Computed values

PBEsol+U+V run on orthorhombic CaV₂O₄ (calcium vanadium oxide) (No. 62), element: V finished: mean U by linear response = 5.97 eV, mean V to the ligands by linear response = 1.10 eV, d share of the valence-band top by PBEsol+U+V = 48 %